DFT results

cubic GaTcRu₂ (311) surface (Fm3̄m); r²SCAN; surface energy: 2.64 J/m2
tetragonal SnBeAg₂Te₄ (I4̄); r2SCAN+rVV10; volume: 29.8 Å³/atom
rhombohedral Zr₃SrN₄ (R3̄m); r²SCAN; spin polarisation of the current, negative for the minority spin: 0.00 %; lowest plasma frequency of any direction: 3.94 eV; highest plasma frequency of any direction: 4.87 eV; resistivity times mean free path: 17.0 10⁻¹⁶ Ω m²; resistivity times mean free path, along the best axis: 14.6 10⁻¹⁶ Ω m²; resistivity times mean free path, along the worst axis: 25.3 10⁻¹⁶ Ω m²
tetragonal Bi₃Rh₂Ca₃ (P4/mmm); r2SCAN+rVV10; density: 7.49 g/cm³; energy above competing phases: 32 meV/atom; cohesive energy: 3.96 eV/atom; states at Fermi level: 0.48 per eV per atom
tetragonal Hf₃Te₂ (I4/mmm); the Boltzmann equation for a metal (on r2SCAN's electron-phonon coupling, with PBEsol's spin-orbit correction); mean free path of electrons at 300 K in r2SCAN, with any correction for spin-orbit coupling: 5.3 nm; phonon-limited resistivity at 300 K in r2SCAN, with any correction for spin-orbit coupling: 63.81 μΩ cm; resistivity at 300 K of a square wire 8 nm wide in r2SCAN, with any correction for spin-orbit coupling: 62.7 μΩ cm; Drude lifetime of the electrons at 300 K in r2SCAN, with any correction for spin-orbit coupling: 8.9 fs; ratio of the highest to the lowest resistivity by direction: 11.31; phonon-limited resistivity at 300 K along the best direction: 44.42 μΩ cm
cubic Zn₄OSe₃ (P4̄3m); r²SCAN; volume: 19.5 Å³/atom
tetragonal Ni₂LaSi₂ (P4/nmm); r²SCAN; bulk modulus: 129 GPa
rhombohedral SnGeO₃ (R3̄); r2SCAN+rVV10; shear modulus: 34 GPa; Young's modulus: 83 GPa
Li3Mg2Sn3 (C2/m); r2SCAN+rVV10; density: 4.09 g/cm³; energy above competing phases: 109 meV/atom; cohesive energy: 2.60 eV/atom; states at Fermi level: 0.26 per eV per atom
half-Heusler SnNiTi, temperature: 300, grain: 20; PBEsol; lattice thermal conductivity along c at 300 K by the Boltzmann equation in PBEsol: 17.33 W/(m K) [observed: thermal conductivity 7 W/(m K) (half-Heusler, 298 K, as cast, total)]
rhombohedral WMn₃O₆ (R3̄); r2SCAN+U+rVV10; density: 6.22 g/cm³; energy above competing phases: 22 meV/atom
PtB (R-3m), (0001) surface; r2SCAN+D4; work function: 4.78 eV
Ca2TaMoO6 (P21/m); an independent-particle absorption spectrum (r2SCAN, shifted to HSE06's gap); theoretical height of the onset of absorption above the band gap: 0.16 eV; birefringence at 589 nm: 0.223; refractive index at 589 nm: 2.97
tetragonal ZnSrF₄ (112) surface (I4₁/a); r²SCAN; surface energy: 0.57 J/m2
alpha-MnAs (P63/mmc); r2SCAN+DMFT at 600 K with a fixed double counting, paramagnetic, with an assumed rate for phonons; paramagnet's resistivity at 600 K by DMFT: 181 μΩ cm; paramagnet's Seebeck coefficient at 600 K by DMFT: -6 μV/K
ilmenite-type ZnGeO3 (R-3); Boltzmann equation in r2SCAN; share of the lattice thermal conductivity that is tunnelling between modes at 300 K by the Boltzmann equation in r2SCAN: 4.00 %; ratio of the best direction's lattice thermal conductivity to the worst's at 300 K by the Boltzmann equation in r2SCAN: 1.50; lattice thermal conductivity in its worst direction at 300 K by the Boltzmann equation in r2SCAN: 7.21 W/(m K); mean width of the phonons, as a share of their frequency, at 300 K by the Boltzmann equation in r2SCAN: 1.80 %; mean lattice thermal conductivity at 300 K by the Boltzmann equation in r2SCAN: 9.61 W/(m K); mean lattice thermal conductivity in r2SCAN at 300 K in grains of 20 nm: 3.84 W/(m K)